Computed values

B interstitial defect near the interface between SiO$_{2}$ and the underlying Si$_{3}$N$_{4}$, 1.1 Å into the amorphous Si3N4 from interface 2, bonded to 1 N + 2 O at charge +3, bonded to 1 N + 1 O + 1 Si at charge -1 | HSE06 (remark: one site in one model; a metastable level; includes a wider rearrangement of the stack; its rebonding leaves an atom further out short of a bond; the defect moves or rebonds away from this site; this method missed its lab check; includes rebonding) | vertical CTL (+2 → +3) referenced to the VBM of a-Si$_{3}$N$_{4}$: -0.56 eV | Franck-Condon shift in the final state of the +2 → +3 charge transition: 2.38 eV | mass-weighted displacement ΔQ between charge states +3 and +2: 19.3 amu^½ Å